DFT results

When glassy Hf0.54Bi0.28Si0.18O1.86 is calculated with r2SCAN+rVV10 (remark: a learned potential made the glass; this method failed its lab check; its conductivities tend to be low), the Allen-Feldman thermal conductivity at 100 K is 0.329 W/(m K), the Allen-Feldman thermal conductivity at 150 K is 0.446 W/(m K), the Allen-Feldman thermal conductivity at 200 K is 0.534 W/(m K), the Allen-Feldman thermal conductivity at 250 K is 0.598 W/(m K), the Allen-Feldman thermal conductivity at 400 K is 0.701 W/(m K) and the Allen-Feldman thermal conductivity at 500 K is 0.733 W/(m K).
We ran r2SCAN+rVV10 on glassy La0.49Hf0.31Al0.2O1.655 (remark: a learned potential made the glass; this method failed its lab check; its conductivities tend to be low) and found that its Allen-Feldman thermal conductivity at 100 K is 0.395 W/(m K), its Allen-Feldman thermal conductivity at 150 K is 0.532 W/(m K), its Allen-Feldman thermal conductivity at 200 K is 0.629 W/(m K), its Allen-Feldman thermal conductivity at 250 K is 0.696 W/(m K), its Allen-Feldman thermal conductivity at 400 K is 0.800 W/(m K) and its Allen-Feldman thermal conductivity at 500 K is 0.831 W/(m K).
When glassy As0.27Se0.73 is calculated with r2SCAN+rVV10 (remark: a learned potential made the glass; this method failed its lab check; its conductivities tend to be low), the Allen-Feldman thermal conductivity at 100 K is 0.130 W/(m K), the Allen-Feldman thermal conductivity at 150 K is 0.137 W/(m K), the Allen-Feldman thermal conductivity at 200 K is 0.140 W/(m K), the Allen-Feldman thermal conductivity at 250 K is 0.142 W/(m K), the Allen-Feldman thermal conductivity at 400 K is 0.144 W/(m K) and the Allen-Feldman thermal conductivity at 500 K is 0.144 W/(m K).
We ran r2SCAN+rVV10 on glassy Zr0.35Ta0.28Nb0.27Ge0.1O2.275 (remark: a learned potential made the glass; this method failed its lab check; its conductivities tend to be low) and found that its Allen-Feldman thermal conductivity at 600 K is 0.958 W/(m K).
When glassy Ti0.8Nb0.2O2.1 is calculated with r2SCAN+rVV10 (remark: a learned potential made the glass; this method failed its lab check; its conductivities tend to be low), the Allen-Feldman thermal conductivity at 600 K is 1.35 W/(m K).
When amorphous Si66Zr19La15 oxynitride with 16% N is calculated with r2SCAN+rVV10 (remark: a learned potential made the glass; this method failed its lab check; its conductivities tend to be low), the Allen-Feldman thermal conductivity at 600 K is 0.898 W/(m K).
We ran r2SCAN+rVV10 on glassy Si0.49Se0.51 (remark: a learned potential made the glass; this method failed its lab check; its conductivities tend to be low) and found that its Allen-Feldman thermal conductivity at 100 K is 0.153 W/(m K), its Allen-Feldman thermal conductivity at 150 K is 0.174 W/(m K), its Allen-Feldman thermal conductivity at 200 K is 0.186 W/(m K), its Allen-Feldman thermal conductivity at 250 K is 0.193 W/(m K), its Allen-Feldman thermal conductivity at 400 K is 0.203 W/(m K) and its Allen-Feldman thermal conductivity at 500 K is 0.206 W/(m K).
When glassy Ga0.28Sb0.27Te0.39Se0.06 is calculated with r2SCAN+rVV10 (remark: a learned potential made the glass; this method failed its lab check; its conductivities tend to be low), the Allen-Feldman thermal conductivity at 600 K is 0.151 W/(m K).
When amorphous C51H20Si16N13 at 2.572 g/cm³ is calculated with r2SCAN+rVV10 (remark: a learned potential made the glass; the alloy has partly unmixed; this method failed its lab check; its conductivities tend to be low), the Allen-Feldman thermal conductivity at 600 K is 1.67 W/(m K).
We ran r2SCAN+rVV10 on amorphous Ta64Al19Hf17 oxide (remark: a learned potential made the glass; this method failed its lab check; its conductivities tend to be low) and found that its Allen-Feldman thermal conductivity at 100 K is 0.351 W/(m K), its Allen-Feldman thermal conductivity at 150 K is 0.482 W/(m K), its Allen-Feldman thermal conductivity at 200 K is 0.581 W/(m K), its Allen-Feldman thermal conductivity at 250 K is 0.655 W/(m K), its Allen-Feldman thermal conductivity at 400 K is 0.784 W/(m K) and its Allen-Feldman thermal conductivity at 500 K is 0.827 W/(m K).
We ran r2SCAN+rVV10 on glassy Si–C (44 at.% Si and 56 at.% C, density 2.352 g/cm³) (remark: a learned potential made the glass; this method failed its lab check; its conductivities tend to be low) and found that its Allen-Feldman thermal conductivity at 600 K is 1.27 W/(m K).
When amorphous Si62B18H15C5 at 2.402 g/cm³ is calculated with r2SCAN+rVV10 (remark: a learned potential made the glass; this method failed its lab check; its conductivities tend to be low), the Allen-Feldman thermal conductivity at 600 K is 0.759 W/(m K).